DFT results

Q: What does r2SCAN give for a substitutional zinc dopant paired with iron in an interstitial position in c-Si (spin-polarized, total moment 4 μB at charge state 0 and 3 μB at charge state -1) (remark: this method missed its lab check)?
A: The acceptor ionization energy (0/−1) is 0.49 eV and the Ec − ε(0/−1) is 0.28 eV.

Q: What does RPBE//r2SCAN+rVV10 give for the reaction 1/2 H2(g) → H(surface) on initially clean Ni(110) after adsorption of 11.8 H atoms per nm² (A = 0.68 nm² per surface cell) (remark: r2SCAN+rVV10 missed its lab check; its electronic state is in doubt)?
A: The mean ΔE_rxn from zero up to this coverage is -0.25 eV and the ΔEr averaged over the coverage interval starting at 8.8 nm⁻² and ending at this coverage is -0.31 eV.

Q: What does rev-vdW-DF2 give for CH3NH2(a) → CH3(a) + NH2(a) on the (110) face of CsCl-prototype RuSi terminated by both Ru and Si (remark: this method missed its lab check)?
A: The forward barrier Ea,fwd, referenced to the adsorbed reactant is 2.33 eV and the ETS relative to the gas-phase reactant is 1.16 eV.

Task: estimate the RPBE//rev-vdW-DF2 result for the surface step TiBr2* + H* → TiBr* + HBr* on the N/Ti-terminated (100) face of TiN (remark: freeing the products takes more than this barrier; probably too high; only an estimate, as no saddle converged; a reactant or product has no intact minimum).
Answer: activation energy relative to the separately adsorbed reactants 2.32 eV